Computed values

According to r2SCAN ΔSCF on r2SCAN+rVV10 geometries, a surface Ru atom (bonded to 9 Ru, and to Cl of the adsorbate; level with the adsorbate-free surface's top heavy atom; one of 5 alike) beside the adsorbed product of the step TaCl5 → TaCl4* + Cl* on uncovered (0001) face of ruthenium (adsorption density 0.99 nm⁻²) (remark: its lab check passed, but had no case like this; the product may have lower forms) has a Ru 3d5/2 binding energy (referenced to the Fermi level, calibrated to one measured line) of 279.73 eV, a Ru 3d5/2 binding energy shift relative to the substrate peak of -0.26 eV, a Ru 3d5/2 CLS in the initial-state approximation, relative to the substrate peak of -0.21 eV and a screening component of the substrate-referenced ruthenium 3d5/2 binding-energy shift of -0.05 eV.
According to RPBE ΔSCF on r2SCAN+rVV10 geometries, a surface Ru atom (bonded to H, 6 Al and 4 Ru, and to C of the adsorbate; 0.1 Å above the adsorbate-free surface's top heavy atom) beside reacted AlMe2(OiPr) (split into C4H10AlO (on Al and Ru) and CH3 (on Ru)) on clean RuAl(110) (adsorption density 1.00 nm⁻²) (remark: its lab check passed, but had no case like this; its calibration, in a metal, may not carry over; other products may be lower) has a Ru 3d5/2 binding energy (referenced to the Fermi level, calibrated to one measured line) of 278.82 eV.
According to RPBE ΔSCF on r2SCAN+rVV10 geometries, a Ru atom (in O3Ru; bonded to 3 O, and to Rh of the surface) of reacted RuO4 (split into O3Ru (on Rh) and O (on Rh)) on bare Rh(111) (coverage 1.01 per nm²) (remark: its lab check passed, but had no case like this; its calibration, in a metal, may not carry over; other products may be lower; less sure for a transition metal in a compound) has a Ru 3d5/2 binding energy (referenced to the Fermi level, calibrated to one measured line) of 281.77 eV.
According to r2SCAN ΔSCF on r2SCAN+rVV10 geometries, a Ru atom (in O3Ru; bonded to 3 O, and to 2 Si of the surface) of reacted RuO4 (split into O2Ru (on Si) and 2 × O (on Si)) on Si(100)-(2×1) with two H atoms per dimer, one at each end (adsorption density 0.85 nm⁻²) (remark: its lab check passed, but had no case like this; its calibration, in a metal, may not carry over; other products may be lower; less sure, as electrons probably drifted into a level that the hole pulls down; less sure for a transition metal in a compound) has a binding energy E_b of the ruthenium 3d5/2 level with respect to the vacuum level of the surface without adsorbates (calibrated to one measured line) of 284.45 eV.